crystal; space group; measured; method; formation energy [eV per atom]
D022 WNi3; -; -; r²SCAN; -0.04
Na2B4N5H; Pnma; -; GGA-PBEsol; -0.96
Li2MgHfZrN4; P2_1/m; -; r²SCAN; -1.47
La3ScO6; R-3; -; HSE; -3.57
Zr3Tl2B4; P-3m1; -; r²SCAN; -0.67
SrLaTaO4F2; P-1; -; r²SCAN; -3.72
CsSi3P2; Cmc2_1; -; r²SCAN+rVV10; -0.33
Fe2Pd6Cu; P-31m; -; r²SCAN; -0.09
vanadium(II) sulfide (VS); Pmmn; VS (phase not stated): formation enthalpy = -188 kJ/mol (298 K); GGA-PBEsol; -0.81
HfSnN2; R-3m; -; r²SCAN; -0.87
Ca2Si5N8; Cc; -; HSE; -1.29
Rh2CuAuZn2Ge; I4mm; -; r²SCAN; -0.33
PdAsP; P2_13; -; r²SCAN; -0.37
Ru2TaGe; I4/mmm; -; r²SCAN; -0.40
Hf2NbMo2C4H; C2/m; -; GGA-PBEsol; -0.53
ZrGe8Si3Se24; P1; -; r²SCAN+rVV10; -0.42
beta-Au2CuAl; -; -; r²SCAN; -0.26
Ca2LaReO4(PO4)2; I4_1/amd; -; r²SCAN; -2.85
KC3H; Imma; -; r²SCAN; 0.06
CoPt5P; P4/mmm; -; r²SCAN; -0.31
Ni3CuGe4; Pm; -; r²SCAN; -0.15
Be2MnN2; P-3m1; -; r²SCAN; -0.87
ZrTiTe4; P2/m; -; r²SCAN+rVV10; -0.93
RbNbOBr4; C2; -; r²SCAN+rVV10; -1.71